ordered Si0.5Ge0.5 (F-43m, No. 216), Si recoil, PKA bonded to 4 Ge, 144-atom supercell, T = 0 K, recoil about 3° off [111] and 3° from the direction to a bonded neighbor, impact parameter 0.1 Å with the Ge atom 2.4 Å ahead / r2SCAN molecular dynamics / peak kinetic energy of any non-PKA atom (17.2 eV recoil): 10.4 eV
SiC (P63mc, No. 186), C recoil, 4H stacking, struck atom on one of the non-equivalent sites with 4 Si first neighbours, 0 K cell of 192 atoms, knock-on direction [0.59 -1 0.41 -0.04], tilted 34° from the vector to a bonded neighbour, C atom 3.0 Å ahead along the recoil line and 0.4 Å off it / r2SCAN molecular dynamics / peak kinetic energy of any non-PKA atom (29.7 eV recoil): 4.3 eV
SiO2, recoiling O atom, α-quartz structure, bonded to 2 Si, 180-atom cell at 0 K, kicked about 3° off [11-20], 22° from pointing at a bonded neighbour, on a line that passes 0.3 Å from the O atom 4.9 Å ahead / r2SCAN molecular dynamics / peak kinetic energy of any non-PKA atom (11.9 eV recoil): 4.7 eV / peak kinetic energy of any non-PKA atom (14.3 eV recoil): 5.7 eV / peak kinetic energy of any non-PKA atom (17.2 eV recoil): 6.9 eV / peak kinetic energy of any non-PKA atom (20.6 eV recoil): 8.3 eV / peak kinetic energy of any non-PKA atom (24.8 eV recoil): 10.0 eV / peak kinetic energy of any non-PKA atom (29.7 eV recoil): 11.9 eV
AlN (P63mc), recoiling Al atom, wurtzite structure, bonded to 4 N, 192-atom cell at 0 K, kicked about 3° off the line of one of its bonds, away from that neighbour, 67° from pointing at a bonded neighbour, 72° from the c axis, on a line that passes 1.3 Å from the Al atom 4.2 Å ahead / r2SCAN molecular dynamics / peak kinetic energy of any non-PKA atom (11.9 eV recoil): 3.2 eV / peak kinetic energy of any non-PKA atom (14.3 eV recoil): 3.4 eV / peak kinetic energy of any non-PKA atom (17.2 eV recoil): 3.6 eV / peak kinetic energy of any non-PKA atom (20.6 eV recoil): 3.9 eV / peak kinetic energy of any non-PKA atom (24.8 eV recoil): 4.7 eV / peak kinetic energy of any non-PKA atom (27.1 eV recoil): 2.7 eV